- Cu2MnGeS4 (space group Pmn21): HSE calculated E_g 2.06 eV [experiment: band gap 1.9 eV]
- barium hafnium oxide Ba4Hf3O10 (space group No. 139): r2SCAN+rVV10 compression modulus 148 GPa